Task: estimate the DFT-LDA result for Fe3CoPdNi [P4mm].
Answer: D(E) averaged from about 0.4 eV below to about 0.4 eV above E_F 1.083 states/eV per atom, spin polarization ratio near the Fermi energy -43.17 % and largest on-site spin moment 2.748 μ_B

Q: What does DFT (PBE) give for a neutral Ge-on-Ti antisite (site 2 of 2) in Ti4Si3Ge [Fmmm] (32-atom cell)?
A: The D(E) averaged from about 0.4 eV below to about 0.4 eV above E_F is 0.634 states/eV per atom.

Q: What does DFT-LDA give for ZrTi4N5 [C2/m]?
A: The D(E) averaged from about 0.4 eV below to about 0.4 eV above E_F is 0.412 states/eV per atom.

Task: estimate the rSCAN result for a Ga-on-Al substitution in Rh3Al [P6_3/mmc] (substituted fraction x = 1/6).
Answer: D(E) averaged from about 0.4 eV below to about 0.4 eV above E_F 0.844 states/eV per atom

Task: estimate the r2SCAN meta-GGA result for HfZrN2 [Pm].
Answer: D(E) averaged from about 0.4 eV below to about 0.4 eV above E_F 0.301 states/eV per atom

Q: What does DFT (PBE) give for Nb4CN3 [Fmm2]?
A: The D(E) averaged from about 0.4 eV below to about 0.4 eV above E_F is 0.349 states/eV per atom.

Task: estimate the LAK result for a Tl-on-Cs substitution in CsTaTe3 [P6_3/mmc] (substituted fraction x = 1/6) (remark: doubtful: the cells may differ in a second way, such as a distortion that only some of them made, so their differences needn't come from the stated change).
Answer: D(E) averaged from about 0.4 eV below to about 0.4 eV above E_F 0.309 states/eV per atom

Q: What does DFT (PBE) give for a Nb-on-Ti substitution (next to 4 C and 2 N) in Ti2CN [P4/mmm] (substituted fraction x = 1/16)?
A: The D(E) averaged from about 0.4 eV below to about 0.4 eV above E_F is 0.324 states/eV per atom.

Task: estimate the DFT (PBE) result for P substituting for As (4-fold site) in InGaNAs [P3m1] (1 in 8).
Answer: D(E) averaged from about 0.4 eV below to about 0.4 eV above E_F 0.111 states/eV per atom

Q: What does r2SCAN+D3(BJ)-ATM+SOC give for AuCuSn2 [P312]?
A: The D(E) averaged from about 0.4 eV below to about 0.4 eV above E_F is 0.336 states/eV per atom.

Q: What does r2SCAN meta-GGA give for a neutral Co vacancy (next to 9 Co and 3 Ir) in IrCo3 [P-6m2] (36-atom cell)?
A: The D(E) averaged from about 0.4 eV below to about 0.4 eV above E_F is 0.897 states/eV per atom, the spin polarization ratio near the Fermi energy is -42.65 %, the net spin magnetization integrated over the cell is 52.17 μ_B and the largest on-site spin moment is 2.025 μ_B.

Task: estimate the DFT (PBEsol) result for TaNbC2 [P3m1].
Answer: D(E) averaged from about 0.4 eV below to about 0.4 eV above E_F 0.745 states/eV per atom

Q: What does DFT (PBEsol) give for a neutral interstitial O atom in WMoN2 [P3m1] (supercell size: 32 atoms)?
A: The D(E) averaged from about 0.4 eV below to about 0.4 eV above E_F is 0.341 states/eV per atom.

Task: estimate the DFT (PBE) result for ZrMoS4 [P-6m2].
Answer: D(E) averaged from about 0.4 eV below to about 0.4 eV above E_F 0.188 states/eV per atom

Task: estimate the vdW-DF-C09 result for a P-on-C substitution in TiTaC2 [R-3m] (substituted fraction x = 1/14).
Answer: D(E) averaged from about 0.4 eV below to about 0.4 eV above E_F 0.308 states/eV per atom

Task: estimate the PBE+D3(BJ) result for a P-on-Se substitution (site 2 of 3) in TaMoSSe3 [P3m1] (substituted fraction x = 1/12).
Answer: D(E) averaged from about 0.4 eV below to about 0.4 eV above E_F 0.464 states/eV per atom